tetragonal ZnRh2Mo (110) surface (P4/mmm, No. 123), 5.9 Å slab | LDA | density of states N(E) averaged over approximately EF ± 0.2 eV: 1.093 states/eV per atom
monoclinic PtNb4 (C2/m, No. 12) | PBEsol | density of states N(E) averaged over approximately EF ± 0.2 eV: 0.804 states/eV per atom
cubic GaRhSb (110) surface (F-43m, No. 216), 8.6 Å slab | PBEsol | density of states N(E) averaged over approximately EF ± 0.2 eV: 0.510 states/eV per atom
PdNi4, (110) film, about 8 Å thick ({210} on the underlying cubic axes), with Fe for the outermost Ni | HSEsol | density of states N(E) averaged over approximately EF ± 0.2 eV: 0.223 states/eV per atom | electron spin polarization in an energy window around EF: 2.76 % | largest single-site spin moment (m_max): 3.473 μ_B
monoclinic AlAu2Ca2 (C2/c, No. 15) | r2SCAN | density of states N(E) averaged over approximately EF ± 0.2 eV: 0.521 states/eV per atom
BaLaTe2 (R-3m) | r2SCAN+rVV10 | density of states N(E) averaged over approximately EF ± 0.2 eV: 0.497 states/eV per atom | mean carrier speed at the Fermi energy: 5.132 10⁵ m/s
Y2C electride (10-11) surface (R-3m, No. 166), 9.1 Å slab | r2SCAN | density of states N(E) averaged over approximately EF ± 0.2 eV: 0.994 states/eV per atom
hexagonal In3Pt2RhMg3 (10-10) surface (P-62m, No. 189), 20.0 Å slab | LDA | density of states N(E) averaged over approximately EF ± 0.2 eV: 0.470 states/eV per atom
MgIn6Sn2 (P-3m1), (11-20) surface, 10.3 Å film | PBEsol (remark: doubtful) | density of states N(E) averaged over approximately EF ± 0.2 eV: 0.374 states/eV per atom
orthorhombic La3GeS2 (100) surface (Immm, No. 71), 8.5 Å slab | r2SCAN+rVV10 | density of states N(E) averaged over approximately EF ± 0.2 eV: 0.533 states/eV per atom
rhombohedral MoTa2HfC3 (R3m, No. 160) | SCAN+rVV10 | density of states N(E) averaged over approximately EF ± 0.2 eV: 0.186 states/eV per atom
orthorhombic MnBaN3 (100) surface (Cmcm, No. 63), 8.3 Å slab | r2SCAN | density of states N(E) averaged over approximately EF ± 0.2 eV: 0.414 states/eV per atom